Simulation summary

At the r2SCAN level, Ni2RuRh5 in I4/mmm, #139 shows an average Bader volume per Ni atom of 10.3 Å³, an average Bader volume per Ru atom of 13.9 Å³ and an average Bader volume per Rh atom of 14.1 Å³.